First-principles data

At the DFT (r2SCAN) level, the •Ga≡N3 defect near the Al2O3/Al0.25Ga0.75N(0001) interface (0.9 Å into the Al0.25Ga0.75N from interface 1, the Ga face, (0001), of Al0.25Ga0.75N against Al2O3, total charge 0, reaction: Ga• + HCl → Ga-Cl + H) (remark: one path at one site in one model; the released atom ends up bonded, not free; only H's modes are counted; not checked against measurements) shows a ZPE correction to the forward barrier (H) of -0.055 eV, a ΔE_ZPE‡ (forward, D) of -0.039 eV, a ZPE(transition state) − ZPE(final state) for hydrogen of 0.087 eV, a zero-point contribution to the barrier of the back reaction with deuterium of 0.061 eV, a ZPE(final state) − ZPE(initial state), H isotope of -0.142 eV and a zero-point energy contribution to ΔE of reaction, with deuterium of -0.100 eV.

At the PBEsol ΔSCF on r2SCAN geometries level, carbon incorporated on the arsenic sublattice in zinc-blende aluminum arsenide in #216 (charge -1, atom: As with 4 Al at 2.45 to 2.53 Å, 3.9 Å from the defect) (remark: such values missed their lab check) shows an EB(As 3d) − EB(As 3d, perfect crystal) of -0.34 eV.

At the hybrid DFT (HSE06) level, a Si dangling bond (backed by two O and one Si) with added O near the interface of SiO2 on Si(110) (1.4 Å into the amorphous SiO2 from interface 1) (remark: one site in one model; the passivant also bonds to other atoms) shows a total spin moment in charge state -1 of 0.00 μB, an O–Si bond length, the shortest bond of the O atom, in charge state -1 of 1.596 angstrom and an IAO charge on the oxygen atom (q = -1) of -0.92 e.

According to a mean-field microkinetic model on optB88-vdW//rev-vdW-DF2 (worse than guessing on published processes), thermal ALD of CoSi2 on Si-terminated CoSi2(111) from Co(CH2CHCH2)(CO)3, then Si2H6 (doses: 10 Pa for 2 s then 100 Pa for 10 s, with 5 s purges) (remark: this model missed its lab check; growth from the precursor alone may be false; the model has no sink for the precursor's carbon, so any that stays limits growth; unlimited, CVD-like growth from an endless supply of gas, with solid C favoured) has a net GPC (Co, 400 °C) of 12 atoms/nm² and a net GPC (Si, 400 °C) of 24 atoms/nm².

According to PW6B95-D3(BJ)//ωB97X-D3(BJ), the gas-phase silylation Ir(CH2CHCHCH2)Cp + SiH4 → Ir(CH2CHCHCH2)(SiH3) + CpH (remark: not checked against measurements) has an enthalpy change at 298 K from the separated reactants to the singlet activated complex of step 1 of 2 of 107.2 kJ mol⁻¹.

At the harmonic transition-state theory on optB88-vdW//rev-vdW-DF2 level, the dissociation step *CNH2 → *NH2 + *C on the (100) facet of CoSi terminated by both Co and Si (remark: the same calculation in rev-vdW-DF2 missed its lab check on barriers) shows a decadic logarithm of the forward rate coefficient in s⁻¹ at 200 °C of -0.7, a decadic logarithm of the forward rate coefficient in s⁻¹ at 300 °C of 1.6 and a decadic logarithm of the forward rate coefficient in s⁻¹ at 400 °C of 3.3.

According to DFT (r2SCAN), w-GaN:Y with Y at 16.7% of cation sites ((0001)-oriented film at +1% epitaxial strain, biaxial, one Ga40Y8N48 special quasirandom structure, uniform switching through the hexagonal layered (h-BN-type) phase) (remark: not checked against measurements) has a polarization switching barrier of 400.0 meV per formula unit and a ΔE between final and initial polarization states, E_final − E_initial, with dopants kept on their original sites of 1.8 meV per formula unit.

According to PBEsol ΔSCF on r2SCAN geometries, a vacancy of Si next to interstitial H in β-Si3N4 in P63/m (charge -3, atom: N with 2 Si at 1.62 Å, 1.9 Å from the defect) (remark: such values missed their lab check) has a nitrogen 1s core-electron binding energy minus its value at the same site in the defect-free lattice of -3.85 eV and a N 1s binding energy minus its site-averaged value in the defect-free lattice of -3.75 eV.

According to LAK on r2SCAN geometries, a Ga atom (bonded to 4 O; 3.49 Å from the defect) at interstitial H (charge +1; as a hydroxyl; nearest metals Zn at 2.4 Å, Ga at 2.6 Å, Ga at 2.6 Å, Zn at 2.8 Å and Zn at 2.8 Å) in amorphous gallium zinc oxide with an atomic Ga:Zn ratio of 5:1 (remark: such values missed their lab check; a learned potential made the glass) has a ⁷¹Ga quadrupolar coupling constant C_Q of 7.5 MHz.

At the rev-vdW-DF2 level, decomposition of adsorbed CH3C(C)CHC(C)CH3 to adsorbed CH3C(C)CH and adsorbed CH3CC on Ru(0001) with 9.8 preadsorbed O atoms per nm² (slab cell with a surface area of 1.02 nm²) (remark: this method missed its lab check on clean surfaces' barriers; the barrier may be too high, as the path starts above the reactants' lowest state) shows an activation energy from the adsorbed reactant of 2.58 eV, a reverse Ea relative to isolated adsorbed products of 1.46 eV and an ETS(covered) − ETS(clean), both relative to the gas phase of 2.53 eV.

According to RPBE//rev-vdW-DF2, cyclopentadiene adsorbed on Hf/N-terminated HfN(100) (remark: the same calculation in rev-vdW-DF2 missed its lab check; the program warned about an electronic state) has an energy of adsorption (negative = exothermic) of -0.63 eV and a reaction energy of formation from gaseous CH4 and gaseous H2 of 5.87 eV.

According to r2SCAN ΔSCF, an N atom (bonded to 5 Ti at 2.04 to 2.17 Å; in the electrode's outer plane) in a stack of amorphous HfO2 layer between (001)-oriented TiN electrodes with an additional 5.2 oxygen atoms per square nanometre (remark: atoms' shifts narrowly missed their lab check; one small model of the interface; the stack has a lower, rebuilt form) has a N 1s XPS peak position in binding energy (EF = 0, calibrated to one measured peak) of 396.38 eV and a N 1s core-level shift (CLS) with respect to the mean line inside the electrode of -0.91 eV.

At the PBEsol on r2SCAN geometries level, Cu migration by the vacancy mechanism in Rh in Fm-3m (on Rh's site, paired with a vacancy of Rh) (remark: not checked against measurements) shows a migration energy for three-dimensional diffusion of 1.84 eV, a peak energy of the highest impurity–vacancy exchange step, measured from the most strongly bound impurity–vacancy pair of 1.03 eV and an impurity–vacancy binding energy (positive if attractive) of 0.05 eV.

According to hybrid DFT (HSE06), Zn_Sn in free-standing monolayer 1T-SnS2 (remark: one charge is never the lowest in HSE06 (negative U); such values missed their lab check) has an acceptor ionization energy (0/-) of 2.11 eV, an acceptor level (0/-) below Ec of 0.42 eV, a (0/-1) transition level referenced to vacuum of -5.33 eV, a double acceptor level (-/2-) above Ev of 1.77 eV, a double acceptor level (-/2-) below Ec of 0.75 eV and a (-1/-2) transition level referenced to vacuum of -5.67 eV.

At the r2SCAN+rVV10 level, the reaction RuO4 → RuO3* + O* at a full inhibitor layer of benzenethiol (bound by PhSH → C6H5S* + ½ H2; 5.4 per nm²), less one molecule per cell, on clean Cu(111) surface (in-plane cell area 1.48 nm²) (remark: not checked against measurements; the inhibitors move aside, over an unknown barrier) shows a ΔEr for forming the adsorbed products from the non-interacting reactants of -2.51 eV.

According to DFT (r2SCAN), an O atom (bonded to 3 In and 1 Zn; 3.30 Å from the defect) at an O vacancy (charge +2; the missing O was bonded to 1 In, 1 Ga and 2 Zn; nearest metals Zn at 1.9 Å, Ga at 2.0 Å, In at 2.0 Å, Zn at 2.7 Å and Zn at 3.7 Å) in amorphous phase of In-Ga-Zn-O with 2:1:1 cation stoichiometry (remark: not checked against measurements; a learned potential made the glass; includes a lasting rearrangement of the glass; without the cell's charged background, about 0.2 eV higher per unit of positive charge; with the core hole its sign may differ) has an initial-state ΔBE(O 1s) vs. the O mean in the defect-free film of 0.45 eV and a ΔEB(O 1s, initial state) with respect to the same site in the defect-free cell of 0.18 eV.